Within PBEsol+U+SOC, BaEuRu₂Ir₂Ge₄ in C222 (remark: doubtful: it includes the strain energy of another functional's geometry) is found to have a mixing enthalpy with respect to I4̄m2 BaRuIrGe₂ and I4̄m2 EuRuIrGe₂ of 14.03 meV atom⁻¹.